We ran DFT (PBEsol) on PtAlSn in F-43m and found that its shear modulus is 35 GPa and its Young's modulus is 97 GPa.
When columbite nickel niobate is calculated with r2SCAN+U+rVV10, the shear modulus is 78 GPa and the Young's modulus is 202 GPa.
We ran r2SCAN meta-GGA on Pt3Sn5Ge in I-4m2 and found that its shear modulus is 26 GPa and its Young's modulus is 73 GPa.
When Zr5Ge2Bi2 in Cmce is calculated with r2SCAN meta-GGA, the shear modulus is 36 GPa and the Young's modulus is 97 GPa.
When LiGdGe30Te24Se8 in Cm is calculated with r2SCAN+rVV10, the shear modulus is 25 GPa and the Young's modulus is 62 GPa.
When Li2BeGeSe4 in Pmn21 is calculated with r2SCAN+rVV10, the shear modulus is 19 GPa and the Young's modulus is 50 GPa.
When PdIn in Pm-3m is calculated with r2SCAN meta-GGA, the shear modulus is 35 GPa and the Young's modulus is 97 GPa.
We ran r2SCAN meta-GGA on Ni3Ga4 in R-3m and found that its shear modulus is 42 GPa and its Young's modulus is 116 GPa.
When Ni2RuAl2Te in P4/nmm is calculated with r2SCAN meta-GGA, the shear modulus is 35 GPa and the Young's modulus is 85 GPa.
We ran r2SCAN meta-GGA on Mg7MnInGa7Al8O32 in P1 and found that its shear modulus is 107 GPa and its Young's modulus is 273 GPa.
When hafnium titanate in C2/c is calculated with r2SCAN meta-GGA, the shear modulus is 97 GPa and the Young's modulus is 255 GPa.
When Zn2GeTe4 in I-4 is calculated with r2SCAN+rVV10, the shear modulus is 23 GPa and the Young's modulus is 57 GPa.
When ScTiC2 in R-3m is calculated with r2SCAN meta-GGA, the shear modulus is 123 GPa and the Young's modulus is 307 GPa.
When MnCo in P4/mmm is calculated with r2SCAN meta-GGA, the shear modulus is 90 GPa and the Young's modulus is 221 GPa.
When Ti2CBi2 in R-3m is calculated with r2SCAN meta-GGA, the shear modulus is 19 GPa and the Young's modulus is 50 GPa.
We ran DFT (PBEsol) on Pu4Tc7Ge6 in Im-3m and found that its shear modulus is 87 GPa and its Young's modulus is 224 GPa.
We ran r2SCAN+rVV10 on LiBeSb in F-43m and found that its shear modulus is 56 GPa and its Young's modulus is 128 GPa.
We ran r2SCAN+U+rVV10 on ferrous oxide in I4/mmm and found that its shear modulus is 52 GPa and its Young's modulus is 141 GPa. Experiment gives FeO (wüstite, Fm-3m) a shear modulus of 47 GPa (298 K, polycrystalline average).
When YCoSi2 in P63/mmc is calculated with r2SCAN meta-GGA, the shear modulus is 90 GPa and the Young's modulus is 221 GPa.
When TlAgCdTe2 in Pnma is calculated with r2SCAN+rVV10, the shear modulus is 13 GPa and the Young's modulus is 35 GPa.
We ran r2SCAN meta-GGA on CeHfN2 in R-3m and found that its shear modulus is 137 GPa and its Young's modulus is 334 GPa.
When AlNbTe2I5 in C2/m is calculated with r2SCAN+rVV10, the shear modulus is 7 GPa and the Young's modulus is 18 GPa.
When palladium diarsenide in Pa-3 is calculated with r2SCAN+rVV10, the shear modulus is 67.1 GPa and the Young's modulus is 171 GPa.
When Pd3Hg7 in Im-3m is calculated with r2SCAN meta-GGA, the shear modulus is 8 GPa and the Young's modulus is 22 GPa.